Crystal; Case; Method; Remark; Result
O-deficient site (V_O) with 2 F added, close to the a-HfO2/a-InGa3Zn2O8 interface; 1.4 Å deep in a-InGa3Zn2O8, measured from interface 1; r2SCAN meta-GGA; "one site in one model; includes a wider rearrangement of the stack; a lower structure may be missing; not checked against measurements"; "dissociation energy into 2 separate interstitial F atoms 5.4 Å into amorphous InGa3Zn2O8 (positive if bound), Fermi level at the valence band maximum of amorphous InGa3Zn2O8 -1.77 eV; binding energy of 2 F atoms relative to separate interstitials 5.4 Å into amorphous InGa3Zn2O8 (positive if bound), Fermi level in the middle of the amorphous InGa3Zn2O8 band gap 1.10 eV; E_bind (>0 if bound) with respect to 2 separate F_i at 5.4 Å inside a-InGa3Zn2O8, E_F at the a-InGa3Zn2O8 conduction-band minimum 1.10 eV"
amorphous SiO2 with 4.1×10¹⁴ OH/cm²; "reaction [C4H9O3P]H* + MoO2Cl2 → [C4H9O3P]MoO2Cl* + HCl at a full inhibitor layer of butylphosphonic acid (bound by BuPO3H2 + OH* → PC4H10O3* + H2O; 3.4 per nm²), 1.45 nm² supercell"; optB88-vdW//r2SCAN+rVV10; "not checked against measurements; one patch of a glass that a learned potential made; the slab has a lower form"; "E_TS − E(separated reactants) -0.45 eV; activation barrier from the adsorbed state 0.43 eV"
loss of Br⁺ from gas-phase SnBr2I⁺ leaving neutral SnBrI; -; ωB97M-V//ωB97X-D3(BJ); not checked against measurements; E_diss at 0 K 5.12 eV
gaseous AsO2; name: arsenic dioxide; ωB97M-V//ωB97X-D3(BJ); not checked against measurements; "IE_ad 10.48 eV; EA_v 3.34 eV; adiabatic electron affinity (AEA) 3.56 eV; first VDE of the corresponding monoanion 3.69 eV"